DFT-r2SCAN predicts that Mg5Ga2 (space group Ibam) has a bulk modulus B of 50 GPa.
r2SCAN+rVV10 predicts that AgCd2InS4 (space group Cm) has a net spin moment of 0.0 μ_B/atom.